compound; symmetry; system; method; median mean free path of heat-carrying phonons [nm]; κ-weighted median phonon speed [km s⁻¹]; median phonon lifetime (heat-carrying modes) [ps]
intermetallic Nb3Rh; Pm-3n, No. 223; at 300 K; r2SCAN; 60; 2.4; 28